| compound | system | theory | remark | result |
|---|---|---|---|---|
| H-terminated Si(100)-(2×1), one H per dimer atom | etch step (*Si)2Si(OH)2 + H2O(g) → (*Si)Si(OH)3 + *SiH (H2O breaking the Si-Si back bond; once the site has reacted with 1 H2O), cell area 1.18 nm² | r2SCAN+rVV10 | not checked against measurements | adsorption energy of the unreacted molecule (negative = exothermic) -0.50 eV; reaction energy relative to the separated reactants -0.91 eV |
| α-cristobalite SiO$_2$(101) terminated by 4.9 non-geminal single silanol groups per nm² | reaction O-H* + Hf(NEtMe)4 → O-Hf(NEtMe)3* + HNEtMe (first ligand exchange), surface supercell of 1.63 nm² | rev-vdW-DF2//r2SCAN+rVV10 | not checked against measurements | precursor-state adsorption energy before reaction (negative = bound) -1.13 eV; energy of reaction from isolated reactants to isolated products, at the best site identified -1.83 eV |
| otherwise H-terminated Si(001)-(2×1) with rebonded SB steps | reaction Si2H6(g) → SiH3* + SiH3* (dissociative adsorption; SiH3 goes to the Si atom and SiH3 to the Ge atom) at two neighbouring rebonded atoms at a step's foot (bare Si and bare Ge), surface supercell of 4.73 nm² | r2SCAN+rVV10 | not checked against measurements | precursor-state adsorption energy before reaction (negative = bound) -0.53 eV; reaction energy from separated reactants to product -2.52 eV |
| H-covered Ge(111) | reaction SiH2Cl2(g) + H* → SiH2Cl* + HCl(g) (exchange with a surface group; the two bonds swap partners) at a surface Ge atom, 1.25 nm² cell | RPBE//r2SCAN+rVV10 | not checked against measurements | precursor-state adsorption energy before reaction (negative = bound) 0.20 eV; energy change on going from the separated reactants to the separated products 0.74 eV; reaction energy to the adsorbed product state, referenced to the separated reactants, before desorption 0.77 eV; desorption energy of the gas-phase product -0.03 eV |
| hydroxyl-terminated α-Al$_2$O$_3$(0001), 15.3 bridging OH per nm² | reaction O-H* + InMe3 → O-InMe2* + CH4 (first ligand exchange), surface supercell of 1.37 nm² | rev-vdW-DF2//r2SCAN+rVV10 | not checked against measurements | precursor-state adsorption energy before reaction (negative = bound) -1.06 eV; energy change on going from the separated reactants to the separated products -1.38 eV; energy of reaction from isolated reactants to isolated products, at the best site identified -1.45 eV; reaction energy to the adsorbed product state, referenced to the separated reactants, before desorption -1.53 eV; desorption energy of the gas-phase product 0.15 eV |
| amorphous HfO$_2$ with 6.7×10¹⁴ F atoms/cm² | ligand transfer F* + HI → I* + HF, which hands I to a top Hf atom (originally bonded to 5 F and 1 O), cell area 1.19 nm² | ωB97M-V//r2SCAN+rVV10 | not checked against measurements; one patch of a glass that a learned potential made; the surface is metastable, as it has a lower form | adsorption energy of the unreacted molecule (negative = exothermic) -0.64 eV; energy change of reaction, separated reactants to products after desorption 0.21 eV |
| otherwise H-covered 4H-SiC(0001) with bilayer steps | reaction SiCl2(g) + CH3* → CH2(SiHCl2)* (insertion in a surface bond) at a surface C atom at a step's edge, a neighbouring C bears H, 2.62 nm² cell | ωB97M-V//r2SCAN+rVV10 | not checked against measurements | precursor-state adsorption energy before reaction (negative = bound) -0.43 eV; reaction energy from separated reactants to product -1.46 eV |
| bare GaAs(110) | etch step HCl(g) → Cl (on 1 Ga) + H (on 1 As) (HCl splitting its H-Cl bond, starting over Ga and As), 1.35 nm² cell | r2SCAN+rVV10 | not checked against measurements | adsorption energy of the pre-reaction complex (negative if exothermic) -0.33 eV; product energy relative to the separated reactants -1.30 eV |
| InF3(01-12) | ligand transfer F* + Si(CH3)4 → CH3* + SiF(CH3)3, which hands CH3 to a top In atom (originally bonded to 6 F), 1.17 nm² cell | r2SCAN+rVV10 | not checked against measurements | adsorption energy of the unreacted molecule (negative = exothermic) -0.44 eV; energy change of reaction, separated reactants to products after desorption -0.01 eV; reaction energy to the adsorbed products, referenced to the separated reactants, excluding desorption -1.05 eV; desorption energy of the volatile product 1.05 eV |
| β-Si$_3$N$_4$(0001) substrate with reactive-site densities of 6.0 NH$_2$/nm² and 6.0 NH/nm² | reaction N-Ta(NMe2)4* + NH3 → N-Ta(NH2)(NMe2)3* + HNMe2 (co-reactant's ligand exchange; following N-H* + Ta(NMe2)5 → N-Ta(NMe2)4* + HNMe2; the grafted Ta is bonded to one NH of the surface), surface supercell of 1.50 nm² | HSE06-D3(BJ)//r2SCAN+rVV10 | not checked against measurements | precursor-state adsorption energy before reaction (negative = bound) -0.33 eV; energy change on going from the separated reactants to the separated products -0.17 eV; energy of reaction from isolated reactants to isolated products, at the best site identified -0.23 eV; reaction energy to the adsorbed product state, referenced to the separated reactants, before desorption -0.20 eV; desorption energy of the gas-phase product 0.03 eV |